DFT results

Crystal  Case  Functional  Remark  Result
amorphous InGaZnO_x (In/Ga/Zn molar ratio 3/1/1)  In atom (with a share of the trapped electrons; neighbours O at 2.14, 2.15, 2.16 and 2.25 Å; nearest metal Zn at 2.55 Å; 2.93 Å from the defect) at interstitial H (charge -1; as a hydroxyl; nearest metals Ga at 2.5 Å, In at 2.7 Å, Ga at 2.7 Å, In at 2.9 Å and Ga at 3.1 Å)  LAK on r²SCAN geometries  such values missed their lab check, which had only other elements; a learned potential made the glass; it may ionize in a larger cell; metals trap two of the electrons, and in HSE06 such forms are almost never as stable as charge +1; includes a lasting rearrangement of the glass  quadrupole coupling constant C_Q of ¹¹⁵In -132 MHz; electric-field-gradient (EFG) asymmetry η 0.15
amorphous In-Ga oxide (In:Ga = 2:1)  In atom (with a share of the trapped electrons; neighbours O at 2.07, 2.16, 2.33 and 2.63 Å; nearest metal In at 2.94 Å; 2.13 Å from the defect) at interstitial H (charge -1; as a hydroxyl; nearest metals In at 2.1 Å, In at 2.4 Å, In at 2.4 Å, In at 2.7 Å and In at 2.8 Å)  LAK on r²SCAN geometries  such values missed their lab check, which had only other elements; a learned potential made the glass; the structure isn't a minimum in HSE06; it may ionize in a larger cell; metals trap two of the electrons, and in HSE06 such forms are almost never as stable as charge +1; the sign means little, as η is near 1  quadrupole coupling constant C_Q of ¹¹⁵In 318 MHz; electric-field-gradient (EFG) asymmetry η 0.94
amorphous In-Ga oxide (In:Ga = 1:1)  In atom (bonded to 5 O; 3.64 Å from the defect) at an O vacancy (charge +2; the missing O was bonded to 1 In and 2 Ga; nearest metals Ga at 1.9 Å, Ga at 2.1 Å, In at 2.4 Å, In at 3.4 Å and In at 3.6 Å)  LAK on r²SCAN geometries  such values missed their lab check, which had only other elements; a learned potential made the glass  quadrupole coupling constant C_Q of ¹¹⁵In 147 MHz
amorphous InGaZnO_x (In/Ga/Zn molar ratio 1/2/1)  In atom (neighbours O at 2.05, 2.17, 2.26 and 2.31 Å; H at 1.75 Å; nearest metal Ga at 2.92 Å; 1.75 Å from the defect) at an O vacancy holding one H (charge -1; as H on metal; the missing O was bonded to 2 In and 1 Ga; nearest metals Zn at 1.6 Å, Ga at 1.7 Å, In at 2.3 Å, In at 2.5 Å and In at 3.7 Å)  HSE06 on r²SCAN geometries  such values missed their lab check, which had only other elements; a learned potential made the glass; metals trap two of the electrons, and in HSE06 such forms are almost never as stable as charge +1  quadrupole coupling constant C_Q of ¹¹⁵In -434 MHz; electric-field-gradient (EFG) asymmetry η 0.70
amorphous InGaZnO_x (In/Ga/Zn molar ratio 2/1/3)  In atom (bonded to 6 O at 2.10 to 2.39 Å), quenched structure 3, no defects  r2SCAN  such values missed their lab check, which had only other elements; a learned potential made the glass  quadrupole coupling constant C_Q of ¹¹⁵In 140 MHz; electric-field-gradient (EFG) asymmetry η 0.61
amorphous indium gallium oxide with an atomic In:Ga ratio of 1:2  In atom (bonded to 6 O at 2.09 to 2.35 Å), quenched structure 3, no defects  HSE06 on r²SCAN geometries  such values missed their lab check, which had only other elements; a learned potential made the glass  quadrupole coupling constant C_Q of ¹¹⁵In -173 MHz
amorphous indium zinc oxide with an atomic In:Zn ratio of 5:1  In atom (bonded to 6 O; 3.94 Å from the defect) at an O vacancy holding one H (charge +1; as H on metal; the missing O was bonded to 1 In and 2 Zn; nearest metals Zn at 1.8 Å, Zn at 1.9 Å, In at 2.0 Å, In at 3.2 Å and In at 3.7 Å)  HSE06 on r²SCAN geometries  such values missed their lab check, which had only other elements; a learned potential made the glass  quadrupole coupling constant C_Q of ¹¹⁵In 356 MHz
amorphous InGaZnO_x (In/Ga/Zn molar ratio 2/3/1)  In atom (bonded to 6 O at 2.09 to 2.33 Å), quenched structure 8, no defects  HSE06 on r²SCAN geometries  such values missed their lab check, which had only other elements; a learned potential made the glass  quadrupole coupling constant C_Q of ¹¹⁵In 131 MHz
amorphous In-Zn oxide (In:Zn = 1:3)  In atom (bonded to 6 O at 2.03 to 2.30 Å), defect-free, quenched sample 7  r2SCAN  such values missed their lab check, which had only other elements; a learned potential made the glass  quadrupole coupling constant C_Q of ¹¹⁵In 205 MHz; electric-field-gradient (EFG) asymmetry η 0.69
amorphous indium zinc oxide with an atomic In:Zn ratio of 1:1  In atom (bonded to 5 O; 3.02 Å from the defect) at interstitial H (charge +1; as a hydroxyl; nearest metals Zn at 2.5 Å, Zn at 2.5 Å, In at 2.7 Å, In at 3.0 Å and In at 3.0 Å)  HSE06 on r²SCAN geometries  such values missed their lab check, which had only other elements; a learned potential made the glass  quadrupole coupling constant C_Q of ¹¹⁵In 160 MHz
amorphous In2O3  In atom (bonded to 6 O at 2.07 to 2.52 Å), defect-free, quenched sample 7  r2SCAN  such values missed their lab check, which had only other elements; a learned potential made the glass; the sign means little, as η is near 1  quadrupole coupling constant C_Q of ¹¹⁵In 273 MHz; electric-field-gradient (EFG) asymmetry η 0.99
amorphous In-Ga oxide (In:Ga = 3:1)  In atom (bonded to 6 O; 3.72 Å from the defect) at an O vacancy holding one H (charge +1; as H on metal; the missing O was bonded to 3 In and 1 Ga; nearest metals Ga at 2.0 Å, In at 2.1 Å, In at 2.2 Å, In at 2.4 Å and In at 3.6 Å)  HSE06 on r²SCAN geometries  such values missed their lab check, which had only other elements; a learned potential made the glass  quadrupole coupling constant C_Q of ¹¹⁵In 259 MHz
a-InGaZnO4 model prepared by cooling at 3 K/ps  In atom (neighbours O at 2.11, 2.14, 2.18 and 2.27 Å; H at 1.76 Å; nearest metal Zn at 2.91 Å; 1.76 Å from the defect) at an O vacancy holding two H (charge 0; as two H on metals; the missing O was bonded to 2 In and 2 Zn; nearest metals In at 2.0 Å, Zn at 2.0 Å, Zn at 2.2 Å, In at 2.7 Å and Ga at 3.3 Å)  LAK on r²SCAN geometries  such values missed their lab check, which had only other elements; a learned potential made the glass; the sign means little, as η is near 1  quadrupole coupling constant C_Q of ¹¹⁵In 382 MHz; electric-field-gradient (EFG) asymmetry η 0.94
amorphous InGaZnO_x (In/Ga/Zn molar ratio 2/1/2)  In atom (bonded to 6 O; to 5 O without the defect; 3.65 Å from the defect) at an O vacancy (charge +2; the missing O was bonded to 1 In and 3 Zn; nearest metals Zn at 1.9 Å, Zn at 2.4 Å, Zn at 2.4 Å, In at 2.6 Å and Zn at 3.1 Å)  HSE06 on r²SCAN geometries  such values missed their lab check, which had only other elements; a learned potential made the glass  quadrupole coupling constant C_Q of ¹¹⁵In -352 MHz
amorphous InGaZnO_x (In/Ga/Zn molar ratio 5/1/6)  In atom (bonded to 6 O; 3.63 Å from the defect) at an O vacancy holding two H (charge 0; as two H on metals; the missing O was bonded to 1 In and 2 Zn; nearest metals Zn at 1.9 Å, In at 2.1 Å, Zn at 2.1 Å, Zn at 2.8 Å and Zn at 3.0 Å)  r2SCAN  such values missed their lab check, which had only other elements; a learned potential made the glass; includes a lasting rearrangement of the glass  quadrupole coupling constant C_Q of ¹¹⁵In -101 MHz; electric-field-gradient (EFG) asymmetry η 0.63
amorphous InGaZnO_x (In/Ga/Zn molar ratio 2/1/1)  In atom (bonded to 6 O; 3.56 Å from the defect) at two interstitial H from a split H2 (charge 0; as one H on metal and a hydroxyl; the metals nearest to either H are In at 1.7 Å, Zn at 2.5 Å, Ga at 2.6 Å, In at 2.6 Å and Ga at 3.0 Å)  LAK on r²SCAN geometries  such values missed their lab check, which had only other elements; a learned potential made the glass; the structure isn't a minimum in HSE06  quadrupole coupling constant C_Q of ¹¹⁵In 324 MHz
amorphous In-Ga-Zn oxide (In:Ga:Zn = 10:1:1)  In atom (bonded to 6 O; 2.73 Å from the defect) at two interstitial H from a split H2 (charge 0; as one H on metal and a hydroxyl; the metals nearest to either H are In at 1.9 Å, In at 2.0 Å, In at 2.5 Å, In at 2.6 Å and In at 2.7 Å)  HSE06 on r²SCAN geometries  such values missed their lab check, which had only other elements; a learned potential made the glass  quadrupole coupling constant C_Q of ¹¹⁵In 247 MHz
amorphous indium zinc oxide with an atomic In:Zn ratio of 2:1  In atom (bonded to 5 O; 3.73 Å from the defect) at interstitial H (charge +1; as a hydroxyl; nearest metals Zn at 2.4 Å, Zn at 2.5 Å, In at 2.6 Å, Zn at 2.6 Å and Zn at 3.0 Å)  LAK on r²SCAN geometries  such values missed their lab check, which had only other elements; a learned potential made the glass  quadrupole coupling constant C_Q of ¹¹⁵In 290 MHz
amorphous InGaZnO_x (In/Ga/Zn molar ratio 3/2/1)  In atom (bonded to 6 O; 3.45 Å from the defect) at an O vacancy holding one H (charge -1; as H on metal; the missing O was bonded to 2 In and 2 Ga; nearest metals Ga at 1.7 Å, Ga at 1.9 Å, In at 2.9 Å, In at 3.4 Å and In at 3.4 Å)  LAK on r²SCAN geometries  such values missed their lab check, which had only other elements; a learned potential made the glass; it may ionize in a larger cell; metals trap two of the electrons, and in HSE06 such forms are almost never as stable as charge +1; includes a lasting rearrangement of the glass  quadrupole coupling constant C_Q of ¹¹⁵In 105 MHz
amorphous indium zinc oxide with an atomic In:Zn ratio of 1:2  In atom (bonded to 5 O; 2.42 Å from the defect) at an O vacancy with one H 3.9 Å away (charge -1; as H on metal; the missing O was bonded to 1 In and 3 Zn; the metals nearest to the vacant site are In at 1.7 Å, Zn at 1.8 Å, In at 2.4 Å, In at 2.5 Å and Zn at 3.2 Å)  LAK on r²SCAN geometries  such values missed their lab check, which had only other elements; a learned potential made the glass; it may ionize in a larger cell; metals trap two of the electrons, and in HSE06 such forms are almost never as stable as charge +1; includes a lasting rearrangement of the glass; the sign means little, as η is near 1  quadrupole coupling constant C_Q of ¹¹⁵In -135 MHz
amorphous In-Ga-Zn oxide (In:Ga:Zn = 4:1:1)  In atom (bonded to 6 O; 3.54 Å from the defect) at interstitial H (charge -1; as H on metal; nearest metals Ga at 1.6 Å, In at 2.0 Å, In at 3.1 Å, In at 3.3 Å and In at 3.4 Å)  r2SCAN  such values missed their lab check, which had only other elements; a learned potential made the glass; usually not the lowest form at this charge; includes a lasting rearrangement of the glass  quadrupole coupling constant C_Q of ¹¹⁵In 107 MHz; electric-field-gradient (EFG) asymmetry η 0.56
amorphous indium zinc oxide with an atomic In:Zn ratio of 1:5  In atom (bonded to 5 O at 2.09 to 2.25 Å), quenched structure 3, no defects  r2SCAN  such values missed their lab check, which had only other elements; a learned potential made the glass; the sign means little, as η is near 1  quadrupole coupling constant C_Q of ¹¹⁵In 246 MHz; electric-field-gradient (EFG) asymmetry η 0.97
amorphous InGaZnO_x (In/Ga/Zn molar ratio 1/4/1)  In atom (bonded to 5 O; to 6 O without the defect; 3.09 Å from the defect) at interstitial H (charge -1; as a hydroxyl; nearest metals Zn at 2.4 Å, Ga at 2.5 Å, Zn at 2.6 Å, Ga at 2.6 Å and In at 3.1 Å)  r2SCAN  such values missed their lab check, which had only other elements; a learned potential made the glass; metals trap two of the electrons, and in HSE06 such forms are almost never as stable as charge +1; includes a lasting rearrangement of the glass  quadrupole coupling constant C_Q of ¹¹⁵In 115 MHz; electric-field-gradient (EFG) asymmetry η 0.81
amorphous InGaZnO_x (In/Ga/Zn molar ratio 1/1/2)  In atom (bonded to 5 O; 3.01 Å from the defect) at an O vacancy holding one H (charge -1; as H on metal; the missing O was bonded to 1 Ga and 2 Zn; nearest metals Zn at 1.6 Å, Ga at 1.7 Å, Zn at 2.1 Å, Zn at 3.2 Å and Ga at 3.3 Å)  r2SCAN  such values missed their lab check, which had only other elements; a learned potential made the glass; it may ionize in a larger cell; metals trap two of the electrons, and in HSE06 such forms are almost never as stable as charge +1  quadrupole coupling constant C_Q of ¹¹⁵In -106 MHz; electric-field-gradient (EFG) asymmetry η 0.85